Relaxed structures from a DFT study of Sb on Al's site in GaAl3P4 (P-43m)

They can include metastable forms and reference structures, such as a clean host or a free molecule. Learned potentials proposed many of the starting structures, and made any amorphous part.

A periodic cell (Al17Ga6P24Sb, charge +2), relaxed in r2SCAN:
48
Lattice="-5.4726 -5.4726 5.4726 -5.4726 5.4726 5.4726 -5.4726 0 -10.9453" pbc="T T T"
P -6.919 1.291 -6.758
Al -8.169 -2.683 -5.512
Ga -5.412 -0.036 -5.429
Al -8.251 2.79 -5.434
P -9.498 -4.184 -4.188
P -6.828 -1.375 -4.096
P -9.583 1.366 -4.103
P -4.105 1.374 -4.088
Al -8.163 0.039 -2.774
Sb -10.946 -2.739 -2.738
Al -2.738 -0.011 -2.736
Al -10.946 2.743 -2.737
Al -5.471 2.731 -2.719
P -4.1 -1.366 -1.367
P -12.31 1.365 -1.371
P -6.841 1.368 -1.358
P -9.576 4.09 -1.369
P -9.501 -1.294 -1.289
Al -8.161 -2.786 0.044
Ga -5.473 -0.012 -0.011
Al -8.203 2.734 0.006
Ga -10.981 0.047 0.054
P -12.308 -1.37 1.379
P -6.838 -1.36 1.368
P -9.562 1.37 1.376
P -4.128 1.37 1.366
P -6.85 4.106 1.367
Al -5.478 -2.74 2.719
Al -8.21 -0.012 2.737
Al -2.779 -0.029 2.679
Al -10.922 2.733 2.746
Al -5.498 2.733 2.725
Al -13.64 -0.03 2.795
P -6.843 -4.099 4.089
P -9.583 -1.361 4.106
P -4.112 -1.369 4.094
P -12.293 1.371 4.107
P -6.859 1.371 4.098
P -4.121 4.096 4.096
Al -8.26 -2.787 5.429
Ga -5.441 0.046 5.42
Ga -5.535 5.436 5.43
Ga -10.948 -0.013 5.484
Al -8.219 2.734 5.466
P -6.921 -1.294 6.761
P -9.582 1.369 6.831
P -6.845 4.09 6.842
Al -8.26 0.04 8.247

A periodic cell (Al17Ga6P24Sb), relaxed in r2SCAN with forces of up to 0.13 eV/Å left:
48
Lattice="-5.4726 -5.4726 5.4726 -5.4726 5.4726 5.4726 -5.4726 0 -10.9453" pbc="T T T"
P -9.582 -1.393 -6.814
P -6.888 1.277 -6.777
Al -8.149 -2.757 -5.508
Al -8.218 2.736 -5.482
Ga -5.438 -0.038 -5.447
P -9.345 -4.374 -4.296
P -6.844 -1.385 -4.09
P -4.068 1.334 -4.097
P -9.566 1.351 -4.119
P -12.313 4.085 -4.102
Sb -10.877 -2.718 -2.869
Al -10.915 2.732 -2.76
Al -5.44 2.697 -2.754
Al -5.468 -2.728 -2.714
Al -8.178 0.021 -2.734
Al -2.711 -0.024 -2.724
P -4.098 -1.371 -1.36
P -12.273 1.365 -1.407
P -6.822 1.377 -1.368
P -9.562 4.085 -1.373
P -9.46 -1.258 -1.211
Al -8.163 -2.761 0.042
Ga -10.963 0.032 0.049
Ga -5.475 -0.014 -0.002
Al -8.204 2.725 -0.001
P -12.267 -1.441 1.355
P -6.843 -1.348 1.398
P -4.099 1.341 1.358
P -9.582 1.401 1.388
P -6.835 4.096 1.353
Al -8.223 0.016 2.738
Al -2.757 -0.042 2.729
Al -5.475 2.712 2.687
Al -5.5 -2.715 2.756
Al -13.596 -0.089 2.75
P -6.839 -4.106 4.116
P -9.6 -1.366 4.07
P -12.305 1.362 4.102
P -6.849 1.395 4.079
P -4.111 4.056 4.054
Al -8.265 -2.746 5.43
Ga -5.489 0.031 5.434
Ga -5.484 5.395 5.417
Ga -10.939 -0.001 5.474
Al -8.214 2.73 5.477
P -7.073 -1.182 6.693
P -9.625 1.418 6.845
Al -8.286 0.068 8.229

A periodic cell (Al17Ga6P24Sb, atomic moments summing to 0.8 μB), relaxed in r2SCAN with forces of up to 0.17 eV/Å left:
48
Lattice="-5.4726 -5.4726 5.4726 -5.4726 5.4726 5.4726 -5.4726 0 -10.9453" pbc="T T T"
P -7.011 1.196 -6.697
Al -8.18 -2.713 -5.509
Ga -5.457 -0.039 -5.424
Al -8.249 2.76 -5.443
P -9.427 -4.283 -4.271
P -6.853 -1.39 -4.071
P -9.589 1.382 -4.094
Sb -10.87 -2.931 -2.67
Al -5.475 -2.734 -2.708
Al -2.742 -0.006 -2.742
Al -8.161 0.074 -2.75
Al -10.948 2.741 -2.737
P -6.847 -4.101 -1.363
P -4.102 -1.364 -1.365
P -12.312 1.381 -1.383
P -6.809 1.402 -1.365
P -9.58 4.104 -1.371
P -9.463 -1.196 -1.267
Al -8.194 -2.728 0.009
Ga -5.471 -0.009 -0.005
Ga -10.959 0.072 0.039
Al -8.21 2.74 -0.006
P -9.57 -4.101 1.357
P -12.286 -1.386 1.356
P -6.844 -1.354 1.379
P -1.377 -1.373 1.367
P -9.573 1.404 1.392
P -4.105 1.368 1.356
P -6.846 4.107 1.364
Al -10.92 -2.732 2.726
Al -5.505 -2.736 2.743
Al -2.805 -0.051 2.708
Al -8.21 0.009 2.738
Al -5.475 2.736 2.707
Al -13.635 -0.039 2.757
P -6.863 -4.105 4.107
P -9.573 -1.357 4.095
P -4.146 -1.388 4.114
P -6.845 1.394 4.084
P -4.099 4.085 4.062
Ga -5.477 0.046 5.448
Ga -5.507 5.417 5.406
Al -8.224 -2.723 5.466
Ga -10.949 -0.008 5.472
Al -8.216 2.736 5.472
P -6.918 -1.259 6.786
P -9.608 1.394 6.836
Al -8.249 0.051 8.207

A periodic cell (Al17Ga6P24Sb, charge -2), relaxed in r2SCAN with forces of up to 0.10 eV/Å left:
48
Lattice="-5.4726 -5.4726 5.4726 -5.4726 5.4726 5.4726 -5.4726 0 -10.9453" pbc="T T T"
Al -8.186 0.001 -8.217
P -6.971 1.152 -6.589
Al -8.158 -2.721 -5.489
Ga -5.425 -0.078 -5.364
Al -8.193 2.751 -5.432
P -9.329 -4.331 -4.28
P -9.55 1.393 -4.083
P -12.285 4.096 -4.108
P -6.844 -1.4 -4.03
Sb -11.398 -3.141 -3.194
Al -8.229 -0.023 -2.675
Al -2.704 -0.008 -2.725
Al -10.929 2.736 -2.737
P -9.602 -1.38 -1.382
P -4.092 -1.374 -1.364
P -12.271 1.392 -1.363
P -6.825 1.37 -1.367
P -9.55 4.096 -1.354
P -6.836 -4.101 -1.337
Al -8.24 -2.682 -0.021
Ga -10.877 -0.02 -0.007
Ga -5.475 -0.011 0.008
Al -8.184 2.729 0.008
P -6.82 4.115 1.348
P -9.53 -4.118 1.388
P -12.246 -1.396 1.378
P -6.868 -1.357 1.382
P -9.564 1.395 1.388
P -4.091 1.354 1.353
Al -10.911 -2.758 2.734
Al -8.212 0.014 2.748
Al -5.443 2.74 2.674
Al -5.509 -2.716 2.752
Al -13.592 -0.056 2.764
Al -10.939 2.719 2.774
P -6.826 1.436 4.048
P -6.816 -4.117 4.111
P -9.561 -1.39 4.094
P -4.108 -1.382 4.104
Ga -5.423 0.113 5.41
Ga -5.427 5.412 5.418
Al -8.157 -2.744 5.511
Ga -10.91 0.008 5.466
Al -8.189 2.731 5.484
P -7.039 -1.017 6.619
P -9.613 1.436 6.854
Al -8.233 0.11 8.225
P -9.519 -1.418 9.51

A periodic cell (Al17Ga6P24Sb, charge -2, atomic moments summing to 0.5 μB), relaxed in r2SCAN:
48
Lattice="-5.4726 -5.4726 5.4726 -5.4726 5.4726 5.4726 -5.4726 0 -10.9453" pbc="T T T"
P -7.008 1.133 -6.692
Al -8.2 -2.764 -5.486
Al -8.242 2.704 -5.471
Ga -5.471 -0.083 -5.43
P -9.432 -4.326 -4.249
P -6.861 -1.416 -4.065
P -4.091 1.346 -4.123
P -9.603 1.363 -4.097
Sb -10.984 -2.716 -2.758
Al -5.485 -2.748 -2.701
Al -8.167 0.05 -2.745
Al -2.741 -0.016 -2.744
Al -10.956 2.726 -2.745
P -4.108 -1.374 -1.369
P -12.311 1.366 -1.39
P -6.802 1.4 -1.377
P -9.579 4.08 -1.382
P -9.403 -1.183 -1.219
Al -8.179 -2.732 0.025
Ga -10.954 0.033 0.028
Ga -5.476 -0.01 -0.007
Al -8.212 2.725 -0.015
P -12.29 -1.426 1.334
P -6.85 4.102 1.347
P -6.844 -1.352 1.394
P -9.587 1.405 1.386
P -4.1 1.354 1.355
Al -10.92 -2.749 2.697
Al -13.636 -0.08 2.726
Al -2.8 -0.08 2.735
Al -8.223 0.019 2.726
Al -5.475 2.734 2.683
Al -5.527 -2.741 2.754
P -6.868 -4.124 4.112
P -9.602 -1.359 4.053
P -4.154 -1.423 4.121
P -12.335 1.351 4.103
P -6.854 1.413 4.055
P -4.098 4.062 4.052
Al -8.262 -2.729 5.425
Ga -5.488 0.047 5.416
Ga -5.486 5.396 5.423
Ga -10.95 -0.006 5.46
Al -8.223 2.726 5.471
P -7.059 -1.151 6.646
P -9.637 1.409 6.838
P -6.859 4.082 6.84
Al -8.272 0.057 8.201

A periodic cell (Al17Ga6P24Sb, charge -1, atomic moments summing to 0.4 μB), relaxed in r2SCAN:
48
Lattice="-5.4726 -5.4726 5.4726 -5.4726 5.4726 5.4726 -5.4726 0 -10.9453" pbc="T T T"
Al -8.19 -0.004 -8.201
P -6.953 1.167 -6.574
Al -8.154 -2.71 -5.491
Ga -10.884 5.414 -5.526
Ga -5.41 -0.074 -5.358
Al -8.2 2.754 -5.418
P -9.336 -4.293 -4.247
P -9.56 1.392 -4.08
P -12.281 4.11 -4.105
P -6.833 -1.402 -4.037
Sb -11.394 -3.156 -3.17
Al -8.233 -0.029 -2.695
Al -2.696 -0.003 -2.714
Al -10.931 2.742 -2.734
Al -5.449 2.707 -2.739
P -9.625 -1.417 -1.42
P -4.086 -1.374 -1.368
P -12.28 1.394 -1.367
P -6.834 1.36 -1.365
P -9.548 4.095 -1.352
P -6.826 -4.105 -1.336
Al -8.239 -2.7 -0.032
Ga -10.899 -0.028 -0.029
Ga -5.468 -0.012 0.001
Al -8.184 2.727 0.01
P -9.523 -4.114 1.393
P -12.253 -1.391 1.379
P -6.867 -1.355 1.367
P -9.57 1.374 1.368
P -4.083 1.359 1.357
P -6.819 4.117 1.357
Al -5.509 -2.712 2.742
Al -8.214 0.011 2.737
Al -5.445 2.742 2.681
Al -13.59 -0.051 2.775
Al -10.933 2.707 2.764
P -6.831 1.428 4.047
P -6.81 -4.106 4.126
P -9.577 -1.379 4.09
P -4.114 -1.377 4.103
Ga -5.424 0.116 5.405
Al -8.183 -2.719 5.486
Ga -10.914 0.007 5.475
Al -8.184 2.743 5.481
P -7 -1.048 6.647
P -9.606 1.434 6.849
Al -8.234 0.107 8.22
P -9.516 -1.413 9.515

A periodic cell (Al17Ga6P24Sb, charge +1, atomic moments summing to 0.5 μB), relaxed in r2SCAN:
48
Lattice="-5.4726 -5.4726 5.4726 -5.4726 5.4726 5.4726 -5.4726 0 -10.9453" pbc="T T T"
P -6.966 1.237 -6.716
Al -8.169 -2.707 -5.498
Ga -5.436 -0.041 -5.422
Al -8.248 2.766 -5.437
P -9.462 -4.229 -4.221
P -6.835 -1.382 -4.075
P -9.587 1.371 -4.089
P -12.316 4.099 -4.1
Al -8.158 0.051 -2.75
Sb -10.942 -2.737 -2.723
Al -5.46 -2.734 -2.706
Al -2.738 -0.011 -2.735
Al -10.945 2.747 -2.732
P -4.1 -1.362 -1.357
P -12.302 1.371 -1.374
P -6.822 1.394 -1.359
P -9.574 4.101 -1.366
P -9.449 -1.239 -1.24
Al -8.159 -2.757 0.048
Ga -5.472 -0.001 -0.004
Al -8.204 2.742 0.005
Ga -10.961 0.053 0.055
P -9.568 -4.102 1.378
P -12.295 -1.383 1.369
P -6.827 -1.351 1.389
P -9.566 1.396 1.39
P -4.112 1.369 1.367
P -6.842 4.109 1.366
Al -10.926 -2.733 2.74
Al -5.485 -2.739 2.741
Al -8.204 0.011 2.739
Al -2.785 -0.04 2.708
Al -5.484 2.736 2.717
Al -13.635 -0.037 2.769
P -6.851 -4.105 4.098
P -4.12 -1.386 4.111
P -9.581 -1.348 4.092
P -12.305 1.369 4.113
P -6.846 1.391 4.097
P -4.108 4.088 4.084
Al -8.255 -2.761 5.431
Ga -5.451 0.045 5.431
Ga -5.511 5.432 5.427
Ga -10.944 -0.003 5.482
Al -8.213 2.739 5.476
P -6.959 -1.256 6.729
P -9.591 1.388 6.839
Al -8.254 0.045 8.233

A periodic cell (Al17Ga6P24Sb, charge -1, atomic moments summing to 0.4 μB), relaxed in r2SCAN with forces of up to 0.12 eV/Å left:
48
Lattice="-5.4726 -5.4726 5.4726 -5.4726 5.4726 5.4726 -5.4726 0 -10.9453" pbc="T T T"
P -7.01 1.033 -6.655
Al -8.221 2.681 -5.485
Ga -10.912 5.431 -5.472
Al -8.232 -2.813 -5.433
Ga -5.446 -0.158 -5.429
P -9.619 -4.141 -4.069
P -6.84 -1.456 -4.061
P -9.593 1.323 -4.098
P -4.097 1.316 -4.115
Al -8.14 0.015 -2.752
Al -2.736 -0.053 -2.75
Al -10.958 2.69 -2.729
Sb -11.311 -2.422 -2.426
P -4.1 -1.402 -1.359
P -12.317 1.325 -1.361
P -6.786 1.374 -1.378
P -9.55 4.032 -1.387
P -9.33 -1.218 -1.195
Al -8.149 -2.79 0.04
Ga -10.922 0 0.037
Ga -5.462 -0.026 0.003
Al -8.188 2.693 -0.01
P -12.322 -1.407 1.337
P -6.83 4.08 1.337
P -6.812 -1.396 1.399
P -4.072 1.338 1.354
P -9.567 1.388 1.403
Al -10.938 -2.75 2.686
Al -5.483 -2.782 2.747
Al -2.767 -0.133 2.712
Al -13.702 -0.036 2.704
Al -8.194 -0.008 2.719
Al -5.453 2.733 2.682
Al -10.948 2.694 2.787
P -9.592 -1.387 4.031
P -6.826 1.398 4.032
P -6.843 -4.173 4.081
P -4.115 -1.459 4.109
P -12.32 1.309 4.105
P -4.088 4.063 4.07
Al -8.245 -2.784 5.368
Ga -5.444 0.025 5.365
Ga -10.929 -0.031 5.455
Al -8.199 2.692 5.458
P -7.028 -1.189 6.526
P -9.594 1.36 6.833
P -6.826 4.043 6.816
Al -8.207 -0.025 8.182

A periodic cell (Al17Ga6P24Sb, charge -1, atomic moments summing to 0.3 μB), relaxed in r2SCAN with forces of up to 0.13 eV/Å left:
48
Lattice="-5.4726 -5.4726 5.4726 -5.4726 5.4726 5.4726 -5.4726 0 -10.9453" pbc="T T T"
P -7 1.132 -6.773
Al -8.191 -2.779 -5.498
Ga -5.473 -0.086 -5.48
Al -8.213 2.694 -5.506
P -9.503 -4.288 -4.252
P -6.842 -1.418 -4.096
P -9.576 1.348 -4.124
Al -2.737 -0.026 -2.79
Al -8.122 0.064 -2.772
Al -10.939 2.716 -2.764
Sb -10.904 -2.595 -2.651
P -4.089 -1.376 -1.388
P -12.291 1.342 -1.4
P -6.761 1.416 -1.409
P -9.562 4.072 -1.409
P -9.271 -1.091 -1.146
Al -8.13 -2.742 0.028
Ga -10.914 0.047 0.029
Ga -5.457 -0.003 -0.035
Al -8.188 2.715 -0.041
P -9.562 -4.128 1.307
P -12.276 -1.413 1.306
P -4.083 1.336 1.331
P -6.826 4.087 1.322
P -6.782 -1.372 1.384
P -9.554 1.414 1.388
Al -5.48 -2.783 2.729
Al -10.883 -2.733 2.678
Al -13.649 -0.07 2.684
Al -2.788 -0.117 2.692
Al -8.178 0.011 2.702
Al -5.46 2.709 2.664
Al -10.932 2.727 2.755
P -9.556 -1.356 4.039
P -4.079 4.038 4.024
P -6.847 -4.162 4.064
P -4.126 -1.453 4.094
P -12.322 1.346 4.069
P -6.818 1.378 4.057
Al -8.235 -2.78 5.388
Ga -10.936 -0.008 5.431
Ga -5.449 -0.011 5.408
Al -8.204 2.709 5.434
Ga -5.471 5.365 5.387
P -6.971 -1.28 6.663
P -9.581 1.363 6.81
P -6.838 4.055 6.804
Al -8.219 -0.005 8.181

A periodic cell (Al17Ga6P24Sb, charge -1, atomic moments summing to 0.3 μB), relaxed in r2SCAN with forces of up to 0.12 eV/Å left:
48
Lattice="-5.4726 -5.4726 5.4726 -5.4726 5.4726 5.4726 -5.4726 0 -10.9453" pbc="T T T"
P -7.058 1.149 -6.651
Al -8.17 -2.73 -5.498
Ga -5.468 -0.041 -5.418
Al -8.25 2.741 -5.44
P -9.388 -4.316 -4.301
P -6.849 -1.39 -4.053
P -9.595 1.389 -4.079
Sb -10.902 -2.914 -2.686
Al -5.481 -2.729 -2.691
Al -2.741 -0.008 -2.737
Al -8.158 0.082 -2.73
Al -10.946 2.748 -2.731
P -6.855 -4.101 -1.355
P -4.103 -1.362 -1.355
P -12.297 1.386 -1.383
P -6.792 1.418 -1.365
P -9.571 4.11 -1.367
P -9.417 -1.155 -1.227
Al -8.189 -2.702 0.018
Ga -5.471 -0.004 0.003
Ga -10.938 0.07 0.042
Al -8.207 2.743 -0.007
P -9.559 -4.103 1.356
P -12.276 -1.396 1.352
P -1.375 -1.366 1.369
P -6.835 -1.348 1.401
P -9.573 1.424 1.405
P -4.095 1.368 1.359
P -6.843 4.111 1.364
Al -10.908 -2.726 2.716
Al -2.806 -0.058 2.731
Al -13.628 -0.043 2.74
Al -8.206 0.025 2.741
Al -5.465 2.739 2.7
Al -5.506 -2.734 2.761
P -6.865 -4.108 4.114
P -4.147 -1.403 4.127
P -9.574 -1.348 4.083
P -6.838 1.412 4.083
P -4.092 4.077 4.054
Ga -5.484 5.42 5.408
Al -8.225 -2.707 5.464
Ga -10.947 -0.004 5.471
Ga -5.479 0.052 5.452
Al -8.211 2.74 5.482
P -6.962 -1.215 6.744
P -9.614 1.406 6.843
Al -8.245 0.061 8.204

A periodic cell (Al35Ga12P48Sb, charge +2), relaxed in r2SCAN:
96
Lattice="5.4726 10.9453 5.4726 5.4726 5.4726 -10.9453 -5.4726 10.9453 -5.4726" pbc="T T T"
Al 2.782 16.376 -13.631
P 1.371 15.033 -12.311
Al 2.749 13.68 -10.931
Ga 0.058 16.373 -10.891
Al 2.789 19.105 -10.894
P 4.023 9.662 -9.666
P 1.364 12.32 -9.58
P -1.374 15.047 -9.574
P 4.107 15.051 -9.573
P 1.377 17.787 -9.553
P 4.11 20.535 -9.571
Sb 5.474 8.229 -8.208
Al 2.692 10.99 -8.159
Al 0.007 13.689 -8.201
Al 5.476 13.695 -8.206
Al 2.75 16.408 -8.192
Al 5.472 19.145 -8.21
Al 0.007 19.163 -8.193
Al 2.733 21.886 -8.199
Al 5.472 24.612 -8.21
P 6.832 20.537 -6.851
P 4.036 6.768 -6.77
P 1.348 9.584 -6.837
P 6.921 9.658 -6.752
P -1.373 12.32 -6.848
P 4.098 12.337 -6.838
P 1.368 15.053 -6.837
P 6.84 15.054 -6.842
P 4.102 17.793 -6.84
P 1.37 20.526 -6.834
P 4.102 23.259 -6.844
Ga -0.006 5.483 -5.476
Ga -0.006 10.967 -5.46
Al -2.697 13.736 -5.511
Al 2.728 13.697 -5.457
Al 8.197 13.679 -5.485
Ga 0.013 16.436 -5.479
Ga 5.458 16.41 -5.48
Al 8.156 19.109 -5.523
Al 2.737 19.156 -5.471
Ga 5.463 21.89 -5.468
Al 2.739 24.622 -5.478
Al 2.698 8.264 -5.431
Ga 5.422 11.003 -5.418
P -4.037 12.239 -4.177
P 1.367 6.848 -4.103
P -1.37 9.576 -4.114
P 4.102 9.585 -4.084
P 1.369 12.322 -4.097
P 6.85 12.325 -4.092
P 9.574 15.037 -4.107
P -1.35 15.055 -4.107
P 4.102 15.055 -4.099
P 1.373 17.795 -4.102
P 6.825 17.79 -4.105
P 4.098 20.527 -4.102
Al 8.161 16.375 -2.785
Al -2.69 16.461 -2.783
Al 2.749 5.491 -2.741
Al 0.006 8.221 -2.733
Al 2.731 10.962 -2.72
Al 0.015 13.69 -2.729
Al 5.464 13.688 -2.733
Al 2.735 16.422 -2.737
Al -0.002 19.155 -2.747
Al 5.455 19.158 -2.737
Al 2.731 21.897 -2.745
P 1.371 4.113 -1.389
P -1.378 6.853 -1.382
P 4.106 6.851 -1.372
P 1.37 9.582 -1.368
P -1.352 12.314 -1.367
P 4.104 12.325 -1.366
P 1.374 15.055 -1.367
P 6.837 15.05 -1.36
P -1.367 17.793 -1.367
P 4.098 17.795 -1.37
P 1.374 20.52 -1.378
Ga 0.052 5.532 -0.051
Al 2.75 8.225 -0.008
Ga 0.013 10.938 0.013
Ga 5.471 10.952 -0.002
Al 2.736 13.684 0.001
Ga 0.006 16.417 -0.006
Al 2.729 19.149 0.001
P 1.376 6.864 1.367
P 4.109 9.581 1.365
P 1.371 12.319 1.37
P 6.843 12.321 1.364
P 4.107 15.055 1.361
P 1.368 17.785 1.369
Al 2.728 10.934 2.721
Al 5.473 13.685 2.717
Al 2.739 16.414 2.724
P 4.097 12.319 4.081
Ga 5.418 10.899 5.417

A periodic cell (Al35Ga12P48Sb), relaxed in r2SCAN:
96
Lattice="5.4726 10.9453 5.4726 5.4726 5.4726 -10.9453 -5.4726 10.9453 -5.4726" pbc="T T T"
Al 0.006 13.693 -13.689
P 4.082 12.308 -12.306
P 1.36 15.084 -12.328
Ga 0.009 10.941 -10.951
Al 2.731 13.695 -10.963
Ga -0.037 16.38 -10.901
Al 2.753 19.161 -10.934
P 4.077 9.633 -9.633
P 1.399 12.306 -9.6
P 4.099 15.056 -9.59
P 1.357 17.794 -9.595
P 4.117 20.525 -9.571
P -1.367 15 -9.546
Al 0.008 8.206 -8.214
Al 2.737 10.956 -8.196
Al 0.044 13.657 -8.23
Al 5.473 13.694 -8.219
Al 2.733 16.424 -8.226
Al 5.479 19.148 -8.209
Al 2.743 21.892 -8.207
Sb 5.522 8.053 -8.148
P -1.315 12.306 -6.899
P 1.376 15.053 -6.862
P 4.101 17.787 -6.855
P 1.37 20.524 -6.851
P 1.369 9.578 -6.844
P 4.099 12.336 -6.849
P 6.846 15.05 -6.846
P 6.847 20.512 -6.845
P 4.115 23.263 -6.849
P 6.947 9.748 -6.745
P 3.805 6.654 -6.602
Al -2.653 13.703 -5.573
Ga 0.001 5.47 -5.467
Ga -0.003 10.944 -5.48
Al 2.729 13.694 -5.477
Al 8.219 13.692 -5.471
Ga 0.009 16.422 -5.496
Ga 5.469 16.416 -5.48
Al 8.208 19.127 -5.491
Al 2.744 19.156 -5.485
Al 2.738 24.609 -5.471
Al 2.646 8.224 -5.388
Ga 5.454 11.009 -5.436
P -3.868 12.159 -4.375
P -1.34 9.539 -4.118
P 4.094 9.591 -4.106
P 1.366 12.319 -4.112
P 6.85 12.341 -4.078
P 4.104 15.046 -4.107
P -1.365 15.064 -4.127
P 9.585 15.072 -4.107
P 1.384 17.776 -4.13
P 6.845 17.777 -4.104
P 4.115 20.517 -4.115
P 1.322 6.834 -4.049
Al 2.743 5.468 -2.752
Al -2.693 10.911 -2.774
Al -0.005 13.69 -2.754
Al 0.021 19.139 -2.77
Al -0.024 8.191 -2.709
Al 5.468 8.218 -2.746
Al 2.716 10.94 -2.737
Al 5.439 13.66 -2.722
Al 2.739 16.413 -2.744
Al 8.135 16.35 -2.721
Al 2.752 21.883 -2.747
P 1.378 4.109 -1.393
P 4.102 6.847 -1.387
P 1.35 9.579 -1.373
P -1.384 12.326 -1.393
P 4.075 12.297 -1.367
P 1.366 15.049 -1.378
P 6.795 14.994 -1.351
P -1.345 17.814 -1.376
P 4.112 17.78 -1.382
P 1.392 20.478 -1.415
Ga 0.021 21.844 -0.077
Ga 0.034 5.491 -0.027
Al 2.739 8.222 -0.021
Ga 5.471 10.941 -0.005
Ga -0.01 10.955 -0.01
Al 2.729 13.68 -0.002
Ga 0.006 16.423 -0.006
Al 2.746 19.137 -0.01
P 1.376 6.865 1.353
P 4.107 9.571 1.359
P 1.365 12.312 1.363
P 6.844 12.301 1.366
P 4.1 15.044 1.364
P 1.374 17.787 1.371
Al 2.774 5.526 2.708
Al 2.738 10.939 2.723
Al 5.481 13.679 2.721
Al 2.737 16.407 2.732
P 4.112 12.308 4.083

A periodic cell (Al35Ga12P48Sb, charge -1, atomic moments summing to 0.4 μB), relaxed in r2SCAN:
96
Lattice="5.4726 10.9453 5.4726 5.4726 5.4726 -10.9453 -5.4726 10.9453 -5.4726" pbc="T T T"
Al 0.011 13.694 -13.673
P 1.376 15.071 -12.3
P 4.108 17.804 -12.303
Al 2.694 19.198 -10.989
Al 2.745 8.214 -10.938
Al 2.741 13.691 -10.935
Ga 5.469 21.897 -10.944
Ga 0.024 16.381 -10.846
P 3.941 9.848 -9.74
P 1.347 12.347 -9.587
P 4.113 15.06 -9.572
P 1.394 17.806 -9.558
P 6.849 17.79 -9.567
P 4.093 20.52 -9.591
P 6.844 23.265 -9.57
P -1.383 15.019 -9.537
Sb 5.016 7.757 -8.626
Al 2.739 5.472 -8.188
Al 0.012 8.213 -8.202
Al -2.719 10.939 -8.22
Al 8.175 10.916 -8.164
Al 2.707 11.033 -8.181
Al 0.003 13.679 -8.208
Al 5.484 13.697 -8.198
Al 2.747 16.421 -8.199
Al 0.002 19.157 -8.199
Al 5.459 19.158 -8.224
Al 2.741 21.895 -8.216
Al 8.207 21.886 -8.206
P 6.778 9.528 -6.905
P -1.343 12.312 -6.868
P 6.829 20.508 -6.865
P 1.389 9.585 -6.838
P 4.119 12.341 -6.822
P 1.373 15.05 -6.841
P 6.857 15.061 -6.826
P 4.109 17.791 -6.84
P 1.38 20.526 -6.839
P 4.109 23.265 -6.848
P 3.906 6.674 -6.54
Ga 0.008 5.465 -5.468
Ga 0.003 10.946 -5.476
Ga 5.521 10.922 -5.509
Al -2.661 13.708 -5.513
Al 2.744 13.69 -5.461
Al 8.228 13.686 -5.455
Ga 0.006 16.413 -5.467
Ga 5.48 16.43 -5.458
Al 2.747 19.156 -5.471
Ga 5.483 21.888 -5.484
Al 2.736 24.622 -5.474
Al 2.691 8.246 -5.372
P -3.843 12.144 -4.294
P 1.339 6.839 -4.065
P -1.337 9.552 -4.115
P 4.128 9.603 -4.088
P 1.376 12.313 -4.1
P 6.845 12.319 -4.101
P -1.363 15.065 -4.085
P 4.11 15.053 -4.095
P 9.602 15.067 -4.098
P 1.385 17.776 -4.113
P 6.848 17.794 -4.088
P 4.121 20.52 -4.109
Al 0.005 19.126 -2.757
Al 0.011 2.741 -2.726
Al 2.737 5.479 -2.731
Al -0.006 8.21 -2.73
Al -2.664 10.908 -2.721
Al 2.744 10.946 -2.726
Al 0.005 13.68 -2.737
Al 5.465 13.664 -2.731
Al 2.744 16.414 -2.728
P 1.375 4.119 -1.356
P 4.107 6.844 -1.362
P -1.387 6.875 -1.388
P 1.371 9.579 -1.367
P 4.096 12.315 -1.357
P 1.371 15.05 -1.363
P 6.823 15.023 -1.372
P -1.371 17.791 -1.375
P 4.117 17.784 -1.37
P 1.401 20.467 -1.423
Ga 0.035 5.566 -0.029
Al 2.749 8.222 0.008
Ga 5.48 10.947 0.004
Ga 0.007 10.955 0.003
Al 2.739 13.685 0.011
Al 2.75 19.139 -0.001
Ga 0.053 21.843 -0.05
P 1.396 6.868 1.388
P 4.113 9.585 1.375
P 6.847 12.316 1.377
P 4.109 15.047 1.378
Al 2.752 10.957 2.751
P 4.128 12.318 4.114
